First-principles data

| compound | symmetry | case | method | remark | formation enthalpy [eV] |
|---|---|---|---|---|---|
| Ga7AlP7As | Cm | neutral P vacancy (site 5 of 7), 32-atom cell, from the pure elements | DFT (LDA) | doubtful: it includes the strain energy of another functional's geometry | 3.4 |
| Rh₆PtGa | C2/m | neutral platinum antisite on the rhodium site (next to 3 Ga, 1 Pt and 8 Rh), 32-atom supercell, elemental reference states | PET-MAD-S 1.6 (machine-learned potential) | - | -0.1 |
| Rb2ZnGe | Cmcm | neutral Zn-on-Ge antisite, 32-atom cell, from the pure elements | MACE-MPA-0+D3(BJ) (machine-learned potential) | - | 1.3 |
| Sc₆PtSn₂ | P31m | neutral scandium-site vacancy (13-fold site), 27-atom supercell, elemental reference states | r²SCAN+SOC | doubtful: it includes the strain energy of another functional's geometry | 1.8 |